bare Ir(111), I atom (bonded to 3 Ir of the surface; one of 2 alike) of reacted SiH2I2 (split into SiH (on Ir), H (on Ir) and 2 × I (on Ir)), coverage 0.98 per nm² by RPBE ΔSCF on r2SCAN+rVV10 geometries (remark: not checked against measurements; other products may be lower) -> I 3d5/2 BE shift (after adding the work function of the surface without adsorbates, reference: I attached to Si in SiH2I2 vapor) -1.32 eV
an isolated pair of neutral B and Si atoms, lowest electronic state found, relative to the separate atoms by scalar-relativistic CCSD(T) (remark: not checked against measurements; less sure, as one determinant describes the pair poorly) -> interaction energy at a separation of 1.4 Å 1.532 eV
epitaxial Al strained to the in-plane lattice of Pd(100) by rev-vdW-DF2 (remark: the same calculation in r2SCAN+rVV10 missed its lab check on wetting) -> energy change per atom on transferring metal from its unstrained bulk to monolayer 1 (negative when it wets) -1.26 eV, layer 2 addition energy per atom, relative to the equilibrium bulk metal -0.24 eV, layer 3 addition energy per atom, relative to the equilibrium bulk metal -0.01 eV, Δγ = (EML/sub − E_sub − N E_bulk)/A -2.63 J/m2, mean adatom binding energy in the first ML, gas-phase atom reference (positive = bound) 4.60 eV, energy change per atom on swapping the first monolayer with the substrate's outermost layer -1.18 eV
amorphous In-Ga-Zn oxide (In:Ga:Zn = 10:1:1), In atom (bonded to 4 O and 1 H; to 5 O without the defect; 1.98 Å from the defect) at an O vacancy holding one H (charge -1; as H on metal; the missing O was bonded to 3 In; nearest metals In at 2.1 Å, In at 2.2 Å, In at 2.3 Å, In at 2.6 Å and In at 3.6 Å) by r²SCAN (remark: such values missed their lab check, which had only other elements; a learned potential made the glass; it may ionize in a larger cell; metals trap two of the electrons, and in HSE06 such forms are almost never as stable as charge +1) -> ¹¹⁵In nuclear quadrupole coupling constant (C_Q) 241 MHz, quadrupole asymmetry parameter η 0.73
180° domain wall parallel to (10-10) in Al0.750Sc0.250N (wurtzite, P6_3mc), zigzag-type IDB*, one random solid-solution snapshot, N = 216 sites by LDA on r2SCAN+rVV10 geometries (remark: not checked against measurements) -> domain wall formation energy (DWE) 165 mJ/m², mean Eb for domain wall motion by one step, wall kept flat 365 mJ/m²
AlCl2F adsorbed at the Al-terminated γ-TiAl(110) surface by rev-vdW-DF2 -> ZPE change on adsorption 0.01 eV, total net Bader charge summed over the adsorbate atoms -1.31 e, work function change upon adsorption at one adsorbate per 1.37 nm² 0.42 eV, highest harmonic vibrational frequency of the adsorbate 471 cm^-1
atomic Si adsorbed on Co/Si-terminated CoSi(100) precovered with 16.2 Si per nm², 1.17 nm² of surface per periodic cell by rev-vdW-DF2 (remark: this method missed its lab check on clean surfaces; the surface itself rearranges; the layer rearranges into a lower form than its reference; the layer is metastable) -> ΔEf [SiH4(g)/H2(g) reference] -0.51 eV, adsorption energy penalty vs. the clean surface (positive = weaker binding) -0.20 eV
the gas-phase dissociation MoO2Br2 → MoO2Br + Br by B2GP-PLYP-D3(BJ)//ωB97X-D3(BJ) (remark: not checked against measurements) -> BDE at 0 K 3.82 eV
amorphous InGaO_x (In/Ga = 1/5), O atom (bonded to 1 In and 2 Ga; 2.66 Å from the defect) at interstitial H (charge -1; as H on metal; nearest metals Ga at 1.5 Å, Ga at 2.5 Å, In at 2.5 Å, Ga at 3.0 Å and Ga at 3.2 Å) by r²SCAN (remark: not checked against measurements; a learned potential made the glass; usually not the lowest form at this charge; includes a lasting rearrangement of the glass; without the cell's charged background, about 0.2 eV higher per unit of positive charge; with the core hole its sign may differ) -> O 1s binding energy shift in the initial-state approximation, relative to the O mean in the pristine film 0.07 eV, O 1s binding energy shift without final-state effects, relative to the same atom in the absence of the defect 0.09 eV
wurtzite GaN doped with 33.3% La on the cation sites, film orientation (0001), -1% biaxial strain, Ga32La16N48 simulation cell, one quasi-random structure by r2SCAN+rVV10 -> volume per cation 27.84 Å3, c/a ratio 1.640, average internal structural parameter u 0.3758, (σxx + σyy)/2 with z along the plane normal, tensile positive -1.9 GPa
clean Mo(110), ordered monolayer of the carboxylic acid C9H18O2 (R-COOH → RCOO* + ½ H2, R = octyl), 1-molecule cell, 4.77 molecules/nm² by r2SCAN+rVV10 on rev-vdW-DF2 geometries (remark: not checked against measurements) -> work function of the bare surface 4.76 eV
tetragonal strontium titanate in I4/mcm, aluminum-for-titanium substitution (Al(Ti)), charge 0, spin 1/2, about C1 symmetry, nucleus: O with 1 Al at 1.91 Å, 1 Ti at 1.91 Å and 3 Sr at 2.74 to 2.78 Å, 2.62 Å from the atom with the most spin by r2SCAN on HSE06 geometries (remark: this charge is never the stable one; some of the distortion may be the host's own; in a test radical the isotropic part was over 25% off the all-electron value) -> ¹⁷O A_iso -14.0 MHz, anisotropic part b of the ¹⁷O hyperfine interaction (A∥ = a_iso + 2b) -13.6 MHz
AlMe3 adsorbed on bare anatase TiO2(101), molecular adsorbate, areal density 0.86 nm⁻² by ωB97M-V//r2SCAN+rVV10 (remark: not checked against measurements; counts from the monomer, though the vapour can be largely dimers) -> adsorbate binding energy Eb (more negative = stronger binding) -1.59 eV
the gas-phase dissociative ionization e⁻ + GaMe(CF3) → Ga(CF3)⁺ + CH3 + 2 e⁻ by CCSD(T)//ωB97X-D3(BJ) (remark: not checked against measurements) -> 0 K thermochemical limit for the reaction 9.89 eV
gas-phase reaction SiCl3(OiPr) → SiCl3(OH) + propene by PBE0-D3(BJ) -> transition-state imaginary wavenumber (magnitude) 1151 cm^-1, breaking C-H bond length in the transition state 1.225 Å, breaking O-C bond length in the transition state 2.222 Å, forming O-H bond length in the transition state 1.506 Å
epitaxial Nb strained to the in-plane lattice of Pd(110) by rev-vdW-DF2 (remark: the same calculation in r2SCAN+rVV10 missed its lab check on wetting; the program warned about an electronic state) -> mean adatom binding energy in the first ML, gas-phase atom reference (positive = bound) 7.47 eV
decomposition of surface-bound Co(CH2CHCH2)(CO)3 to surface-bound Co(CO)3 and CH2CHCH2 on silicon-terminated CoSi2(111) by harmonic transition-state theory on RPBE//rev-vdW-DF2 (remark: an adsorbed state has a lower form, perhaps behind a barrier; DFT didn't follow the whole path; the reactant is unbound in this method, so this means little) -> log10 k_fwd (s⁻¹) at 200 °C 1.2, log10 k_fwd (s⁻¹) at 300 °C 3.2, log10 k_fwd (s⁻¹) at 400 °C 4.6
removal of PF3 from gaseous Ru(CO)(PF3) to leave Ru(CO) by r2SCAN-D4//ωB97X-D3(BJ) (remark: not checked against measurements; a ground state's spin is unsure) -> BDE at 0 K 1.84 eV
paired Gd_Hf and V_O at the 180° DW on (010) in o-HfO2 (Pca2_1), wall propagation by O passage through the cation plane, tetragonal mode flipped with zero polar-layer shift (local Pbca stacking), total defect charge +1, sites (0, 0, 0) and (0.25, -0.25, -0.25) of the nonpolar prototype cell, 3-fold O site, areal pair density 1/(53 Å²) by HSE06 on r2SCAN+rVV10 geometries (remark: not checked against measurements) -> domain-wall propagation barrier in the absence of the defect, at equal wall area 0.930 eV
tetragonal PtPb2 in I4/mcm, relaxed using the r2SCAN functional by LAK -> ballistic conductance per unit area across the (001) plane 0.425 ×10¹⁵ S/m², ballistic conductance per unit area across the (100) plane 0.589 ×10¹⁵ S/m², ballistic conductance per unit area across the (110) plane 0.591 ×10¹⁵ S/m², ballistic conductance per unit area across the (101) plane 0.499 ×10¹⁵ S/m², ballistic conductance per unit area across the (111) plane 0.527 ×10¹⁵ S/m²
product complex of the gas-phase reaction CH3CH2OH + Si(OH)3(Si(OH)3) → SiH(OH)3 + Si(OH)3(OCH2CH3), singlet; second reactant: a molecular model of an oxygen vacancy, which is an Si-Si bond; surface modeled: silica by ωB97X-D3(BJ) -> Si–O separation for the bond created by the reaction 1.64 Å, MBO(Si–O) for the bond formed during the reaction 1.13
bare TiN(100) versus amorphous SiO2 with 4.1 OH per nm², initial uptake of tricarbonyl(trimethylenemethane)ruthenium after the inhibitor HCOOH (100 Pa; a full layer wherever it stays), 10 Pa precursor partial pressure by transition-state theory on rev-vdW-DF2//r2SCAN+rVV10 (no better than guessing on published processes) (remark: this method missed its lab check on sticking probabilities; first steps on ideal surfaces, not a film's selectivity; one patch of a glass that a learned potential made; the limits are for a further step that takes 1 s or no time; the reference surface relaxed to a lower form; the slab has a lower form; this approach missed its lab check on selectivity; uptake on SiO2 is rough; uptake on TiN(100) is rough) -> lower limit of log10 of the uptake rate on TiN(100) over that on SiO2 at 150 °C -6.1, lower limit of log10 of the uptake rate on TiN(100) over that on SiO2 at 250 °C -4.7, lower limit of log10 of the uptake rate on TiN(100) over that on SiO2 at 350 °C -3.8, upper limit of lg(R_TiN(100)/R_SiO2) at T = 150 °C 2.0, upper limit of lg(R_TiN(100)/R_SiO2) at T = 250 °C 1.9, upper limit of lg(R_TiN(100)/R_SiO2) at T = 350 °C 1.8
gas-phase reaction GaCl2(Me-amd) → GaCl2 + Me-amd, Me-amd: N,N'-dimethylacetamidinato by a collision-limit estimate on r2SCAN-D4//PBE0-D3(BJ) (remark: not checked against measurements) -> upper limit of log10 k∞ (k∞ in s⁻¹) at 200 °C -22.4, upper limit of log10 k∞ (k∞ in s⁻¹) at 300 °C -15.1, upper limit of log10 k∞ (k∞ in s⁻¹) at 400 °C -9.9
clean Si(001)-(2×1) under +3.0% biaxial strain, reaction P (adatom) + Si (top layer) → P (top layer) + Si (adatom) (an adatom's exchange into the top layer), cell cross-section 2.51 nm² parallel to the surface by r2SCAN+rVV10 (remark: a bare dimer is flat rather than buckled in some state; a structure isn't fully relaxed; its electronic state is in doubt; on this stretched face a flat dimer may be lower) -> change in activation barrier due to zero-point energy -0.03 eV